First-principles data

compound & symmetry & case & method & lowest Γ-point phonon frequency excluding acoustic modes (imaginary reported as negative) [cm-1] \\
\hline
TaRh & P4/mmm & on the lattice of VRh & HSE06 & 199.2 \\